[one-shot HSE06 on r2SCAN+rVV10 orbitals and geometries] vacuum-separated HfO₂ (100) slab containing 6 cation planes and constructed from the non-centrosymmetric orthorhombic structure (space group Pca2_1), polar axis c, 1×2 cell, bare, doped with 1 N for O and 1 F for O per 51 Å² cell, dopants in the outermost cation layer (remark: not checked against measurements): solution energy of N taking up HF and NH₃ and giving off H₂O = 0.982 eV per N
[r2SCAN+rVV10] Si0.5Ge0.5(100), with OH on each dimer's Si and H on its Ge, on alternate sides of the row, band of the Mo-Cl stretch of Cl bonded to Mo (mixed with the skeletal bend at Mo bonded to Cl and three O; one mode per cell) at the reacting site after the step O-H* + MoO2Cl2 → O-MoO2Cl* + HCl, 1.2 nm² cell (remark: not checked against measurements; one random arrangement of the alloy; the product may have lower forms): infrared intensity per cell for polarization perpendicular to the surface = 50 km/mol
[RPBE//rev-vdW-DF2] HCHO* dissociation to CH₂* and O* on the Rh(111) surface with 1.9 preadsorbed EtCp ligands per nm², 1.57 nm² of surface per periodic cell (remark: the clean surface's cell may differ in width): transition-state destabilization relative to the clean surface, both energies referenced to the gas (positive = less stable) = -0.17 eV
[r2SCAN on r2SCAN+rVV10 geometries] ZrO₂ with an amorphous structure, one triplet O2 molecule, bottleneck geometry for a single cell: centre to nearest atom of the empty glass 1.53 Å, shortest guest–glass separation O···Zr 2.12 Å (remark: not checked against measurements; a learned potential made the glass; bonds of the glass change; the search can miss sites where the gas takes an electron or reacts; for the intact gas, which may also react with the glass; the gas reacts beyond the saddle; a lower path may be missing; the gas is partly an ion, which semilocal DFT favours; some of the gas's spin passes to the glass): Ea for diffusion (highest transition state on the easiest route through the glass vs. the most stable site) = 3.34 eV
[LAK on r2SCAN geometries] amorphous indium-zinc oxide (2:1 In:Zn), Zn atom (neighbours O at 1.91, 1.92 and 2.02 Å; H at 1.74 Å; nearest metal In at 3.12 Å; 1.74 Å from the defect) at an O vacancy with one H 3.8 Å away (charge -1; as H on metal; the missing O was bonded to 3 In and 1 Zn; the metals nearest to the vacant site are Zn at 1.8 Å, In at 1.8 Å, In at 2.2 Å, Zn at 2.9 Å and In at 3.2 Å) (remark: such values missed their lab check; a learned potential made the glass; it may ionize in a larger cell; metals trap two of the electrons, and in HSE06 such forms are almost never as stable as charge +1): electric quadrupole interaction constant C_Q(⁶⁷Zn) = -20.1 MHz, asymmetry parameter η of the electric field gradient tensor = 0.67
[r2SCAN+rVV10] zero-bias MIM junction of FE ZrO₂(001) (Pca2_1) with W(110) on both sides, 8 cation planes thick, bcc W strained to fit the film, abrupt single-domain model, polarization counted from cubic fluorite, with 1/2 N added for each outermost cation at its top interface, polarized away from the top interface (remark: not checked against measurements; includes any change in the interface's reconstruction): formation energy with respect to the stoichiometric interface and N₂ at 0 K, without corrections = -2.29 eV per N added
[optB88-vdW//rev-vdW-DF2] NH-precovered Ru(0001) (7.9 NH per nm²) with adsorbed RuCl₂(CO)₃, 1.02 nm² of surface per periodic cell (remark: the same calculation in rev-vdW-DF2 missed its lab check on clean surfaces; the layer rearranges into a higher form than its reference, and a lower one may exist; an adsorbed state may be short-lived; it may split as it lands): ΔΔE_ads vs. clean surface (positive = weaker binding) = 1.41 eV
[HSE06 ΔSCF on r2SCAN+rVV10 geometries] OH-terminated α-cristobalite SiO₂(101) bearing 4.9 single Si–OH groups per square nanometer, N atom (in C6H18N3Zr; bonded to 2 H and Zr; accepting an H bond from O) of the adsorbed product of the step O-Zr(NEtMe)3* + NH3 → O-Zr(NH2)(NEtMe)2* + HNEtMe (earlier: Zr(NEtMe)4 binds at O-H and loses NEtMe as HNEtMe), adsorbed at an areal density of 0.61/nm² (remark: not checked against measurements; the product may have lower forms): N 1s core-level shift with respect to N bound to 3 H atoms in gaseous NH₃ = -2.16 eV
[GGA-PBEsol] anatase TiO₂ supercell of 16 formula units with 1 Ti replaced by Gd and 1 H added interstitially, lowest-energy config. found, stress σ = 0 (remark: the same calculation in r2SCAN+rVV10 missed its lab check; the rutile cell can't hold a distortion that may lower it; these methods wrongly put other TiO2 phases below rutile): relative phase energy E − E(rutile) = -50.4 meV per formula unit
[rev-vdW-DF2] reaction Zr(CH3)2Cp2* → Zr(CH3)2(Cp)* + (Cp)* on Al-terminated D023-ZrAl3(110) (remark: this method missed its lab check; the barrier may be far too high, as the path may not begin at the reactant's lowest pose; the saddle is mainly another motion than the bond's breaking): transition-state energy relative to the adsorbed reactant = 1.29 eV, ETS relative to the gas-phase reactant = 0.53 eV
[r2SCAN+rVV10//rev-vdW-DF2] solid Fe2(C4H14NSi2)4 (C4H14NSi2 has SMILES C[SiH](C)[N-][SiH](C)C), molecular crystal, SG P1̄, 1 f.u./primitive cell (remark: the same calculation in rev-vdW-DF2 missed its lab check on differences between like compounds; melting and decomposition are ignored; the crystal's bond lengths may be wrong, to judge by measurements): log10 of the vapor pressure in Pa at 25 °C = -8.7, log10 of the vapor pressure in Pa at 150 °C = -0.3, log10 of the vapor pressure in Pa at 200 °C = 1.9, log10 of the vapor pressure in Pa at 250 °C = 3.7, T_sub(P_vap = 1 Torr) = 479 K
[ωB97M-V//ωB97X-D3(BJ)] gas-phase reaction MoOCl4 + Si(OCH3)(OSiH3)3 → Mo(OSi(OSiH3)3)(CH3O)Cl4, second reactant: a molecular model of a methoxy group; surface modeled: silica (remark: not checked against measurements): enthalpy change of the reaction at 298 K = -11.5 kJ mol⁻¹, ΔG of reaction at 100 °C and 1 bar = 68.7 kJ mol⁻¹, ΔG of reaction at 200 °C and 1 bar = 90.1 kJ mol⁻¹, ΔG of reaction at 300 °C and 1 bar = 111.3 kJ mol⁻¹, ΔG of reaction at 400 °C and 1 bar = 132.3 kJ mol⁻¹
[HSE06-D3(BJ)//r2SCAN+rVV10] hydroxylated wurtzite ZnO(0001) bearing 5.6 bridging OH groups per nm², reaction O-H* + O-ZnMe* → (O)2Zn* + CH4 (later ligand exchange; following O-H* + ZnMe2 → O-ZnMe* + CH4; the grafted Zn is bonded to one O and one OH of the surface), calculated in a cell of 1.08 square nanometers (remark: the polar slab has an unscreened field): calculated thin-slab band gap including surface states before the reaction = 2.79 eV, E_HOMO (slab, vs. vacuum, before reaction) = -5.94 eV, vacuum-referenced LUMO level of the slab prior to the reaction = -3.14 eV, calculated thin-slab band gap with surface states for the activated complex = 2.58 eV
[r2SCAN meta-GGA] polar orthorhombic (Pca21) HfO2 with Mg on 3.12% of the cation sites, compensating vacancies on 1.56% of the O sites and uncompensated vacancies on 1.56% of the O sites, stress-free, one quasi-random Hf31MgO62 cell, lowest unconstrained path found for polarization reversal in 32 formula units (remark: not checked against measurements; may be too high; a path that begins at a vacancy wasn't tried): polarisation switching barrier = 59.8 meV per formula unit
[r2SCAN+rVV10//rev-vdW-DF2] Al(CH3)2 adsorbed on Al/Ni-terminated NiAl(110) precovered with 2.4 dmap per nm², 1.64 nm² cell, dmap: 1-dimethylamino-2-propoxide (remark: the same calculation in rev-vdW-DF2 missed its lab check on clean surfaces; the layer rearranges into a higher form than its reference, and a lower one may exist; the layer has a lower arrangement that the search missed): reaction energy of formation from solid aluminum, gaseous CH₄ and gaseous H₂ = 0.29 eV
[DD-RSH-CAM] cubic Dy₂O₃, niobium at the dysprosium position, at the 8a Wyckoff position with 6 O nearest neighbours, average distance 2.28 Å: nearest-neighbor Nb-O distance (charge state +2) = 1.99 Å, off-centre displacement of the Nb atom at charge +2 = 0.00 Å, nearest-neighbor Nb-O distance (charge state +1) = 2.08 Å, off-centre displacement of the Nb atom at charge +1 = 0.00 Å, nearest-neighbor Nb-O distance (charge state 0) = 2.16 Å, off-centre displacement of the Nb atom at charge 0 = 0.00 Å
[rev-vdW-DF2 on r2SCAN+rVV10 geometries] GeS₂ with an amorphous structure, reaction S-S + HCl → S-Cl + H-S of one molecule with one S-S bond, minimum over the sampled bonds of this type (remark: barely checked against measurements; a learned potential made the glass; probably about 0.2 eV too low, to judge by coupled cluster on molecules; the molecule may have easier ways to react; a higher saddle may lie on the way): relative TS energy ΔETS (w.r.t. the gas-phase reactant and guest-free glass) = 0.93 eV
[HSE06 (relaxed in HSE06)] an O vacancy holding one H in amorphous In-Sn oxide (In:Sn = 1:1), 4 sampled sites that can trap electrons, Fermi level at the conduction band minimum (remark: a learned potential made the glass; not checked against measurements): fraction of sites with stable charge state +1 = 100 %
[r2SCAN molecular dynamics] Se₂W, knocked-on selenium atom, 2H polytype, bonded to 3 W, 150-atom supercell at 0 K, r2SCAN+rVV10 lattice, recoil along [0.7 0.3 -1 0.48], 31° off a bond direction, passing 0.9 Å from the Se atom 4.6 Å ahead (remark: not checked against measurements; from the kinematics of one head-on collision with a free atom): lowest Xe ion impact energy that can deliver the threshold recoil for any residual damage = 68.8 eV, minimum incident electron energy to transfer the threshold displacement energy (any surviving defect) = 1110 keV
[HSE06-D3(BJ)//r2SCAN+rVV10] otherwise clean GaAs(111)B-2×2, reaction C2H5* → H* + C2H4(g) (β-hydride elimination; the group's β H atom goes to a surface As atom that is bonded to its site) at two atoms of one trimer (As-C2H5 and bare As), 1.66 nm² cell (remark: not checked against measurements; other bonds change too; the surface rearranged as it relaxed): ΔE to the non-interacting products (reaction energy) = 1.10 eV, reaction energy with products still adsorbed = 0.78 eV, energy required to desorb the gaseous product = 0.32 eV
[r2SCAN ΔSCF on r2SCAN+rVV10 geometries] diamond(111), with one H on each top C atom, C atom (in C6H18HfN3; bonded to 3 H and N; one of 6 alike) of the adsorbed product of the step C-H* + Hf(NMe2)4 → C-Hf(NMe2)3* + HNMe2, coverage 1.14 per nm² (remark: not checked against measurements; the product may have lower forms): C 1s core-level shift (CLS) vs. C bonded to 3 H and N in gas-phase TDMAH, averaged over 8 such atoms = -0.61 eV, initial-state contribution to the C 1s core-level binding-energy shift relative to C bonded to 3 H and N in gaseous Hf(NMe2)4, averaged over 8 such atoms = 0.47 eV, ΔBE_final(C 1s) vs. gas-phase TDMAHf, C with 3 H and N neighbours, mean over 8 such atoms = -1.08 eV
[rev-vdW-DF2] Cu(110) (clean surface), ordered monolayer of the amine C4H11N (R-NH2 → RNH2*, R = butyl), molecules packed at 4.46 per nm², 2 to a cell (remark: this kind of calculation missed its lab check; such changes were mostly too negative; a thicker slab binds a little more weakly): Φ_coated − Φ_uncoated = -2.48 eV
[HSE06 hybrid DFT] β-Ga2O3 (C2/m), In on Ga's site next to a vacancy of Ga, charge -2, spin 1/2, on the Ga site with 4 O at a mean 1.84 Å and the Ga site with 6 O at a mean 2.00 Å, about Cs symmetry, nucleus: Ga with 6 O at 1.93 to 2.06 Å, part of the defect, 3.59 Å from the atom with the most spin (remark: the isotropic part lacks core polarization): Fermi contact term for ⁶⁹Ga = -1.28 MHz, b(⁶⁹Ga) (axial hf term, A∥ = a + 2b) = 0.41 MHz
[rev-vdW-DF2] the reaction Ta(HN(CH3)2)(N(CH3)2)4(NH)* → Ta(N(CH3)2)4(NH)* + HN(CH3)2* on N-terminated ε-TaN(10-11) (remark: this method puts whole depositions too far uphill): reaction energy with each species adsorbed separately = -3.02 eV